DFT results

With LDA, we obtain for PbLi<sub>2</sub>GeS<sub>4</sub> [I-42m, No. 121] (-2.4% strain applied along the [001] axis) a strain energy per atom of 1.766 meV per atom and a tension-positive uniaxial stress of -1.221 GPa.
Calculations on ZnSn<sub>2</sub>PbS<sub>4</sub> [Cm, No. 8] (+3% (100) biaxial strain, out-of-plane dimension fixed) with PBEsol yield a strain energy per atom of 10.26 meV per atom and a mean biaxial stress (tension positive) of 2.120 GPa.
With PBEsol, we obtain for 2H-SiC [P63mc] (+4.5% shear strain between [11-20] and [1-100]) a strain energy per atom of 12.82 meV per atom and a shear stress of 8.819 GPa.
Calculations on MnP-type palladium monosilicide [Pnma, No. 62] (under biaxial strain of -2% in the (001) plane) with PET-OMAD-S (machine-learned potential) yield a strain energy per atom of 7.629 meV per atom and a mean biaxial stress (tension positive) of -4.185 GPa.
With PBEsol, we obtain for orthorhombic silver aluminum oxide (under biaxial strain of -1.2% in the (001) plane) a strain energy per atom of 1.705 meV per atom and a mean biaxial stress (tension positive) of -1.853 GPa.
Calculations on PbCs<sub>2</sub>Br<sub>4</sub> [C2/m, No. 12] (+2% (010) biaxial strain, out-of-plane dimension fixed) with r2SCAN yield a strain energy per atom of 3.471 meV per atom and a mean biaxial stress (tension positive) of 0.648 GPa.
With PET-OMat-S (machine-learned potential), we obtain for B19 WIr [Pmma] (+0.75% biaxial strain in the (100) plane) a strain energy per atom of 3.067 meV per atom and a mean biaxial stress (tension positive) of 4.363 GPa.
Calculations on ZrSc<sub>2</sub>CaO<sub>6</sub> [R3, No. 146] (+2.4% shear, axes [11-20] and [0001]) with PBEsol yield a strain energy per atom of 1.578 meV per atom and a shear stress of 1.709 GPa.
With PET-MAD-S 1.6 (machine-learned potential), we obtain for NiMnTaTi [F-43m, No. 216] (under biaxial strain of +1% in the (001) plane) a strain energy per atom of 0.215 meV per atom and a mean biaxial stress (tension positive) of 0.371 GPa.
With PBEsol, we obtain for HfZr2Co3Zn3In3 [Imm2] (+1.5% biaxial strain in the (001) plane) a strain energy per atom of 2.274 meV per atom and a mean biaxial stress (tension positive) of 1.595 GPa.
With r2SCAN, we obtain for RbCs<sub>3</sub>Te<sub>2</sub> [P-4m2, No. 115] (under biaxial strain of -0.75% in the (001) plane) a strain energy per atom of 0.371 meV per atom and a mean biaxial stress (tension positive) of -0.136 GPa.
With Tersoff (force field), we obtain for zinc blende SiGe (+1.5% shear, axes [001] and [110]) a strain energy per atom of 1.040 meV per atom and a shear stress of 1.044 GPa.